amorphous InGaZnO4 of low density (5.53 g/cm³), Zn atom (bonded to 4 O; 3.82 Å from the defect) at an O vacancy holding two H (charge +2; as one H on metal and a hydroxyl; the missing O was bonded to 3 In and 1 Ga; nearest metals Ga at 1.9 Å, In at 2.3 Å, In at 2.4 Å, In at 2.6 Å and In at 3.5 Å); LAK on r2SCAN geometries (remark: such values missed their lab check; a learned potential made the glass; includes a lasting rearrangement of the glass; the sign means little, as η is near 1); ⁶⁷Zn NQCC (C_Q): -42.8 MHz